compound & symmetry & case & functional & magnetization M [μ_B/atom] & measured \\
\hline
MnN & Fm$\bar{3}$m & - & r2SCAN & 1.82 & - \\
Li3MnB3O7 & P-1 & - & PBE+U & 0.00 & - \\
rhombohedral BiFeO$_{3}$ & R3c & +2.25% biaxial strain in the (0001) plane & PBEsol & 0.00 & BiFeO3 (perovskite): saturation moment per atom = 0.01 μB (in a saturating field, 5 K, weak ferromagnetism of canted antiferromagnet, epitaxial film, SQUID magnetometry) \\
MnRu$_{3}$ & Pmmm & - & PBE & 0.40 & - \\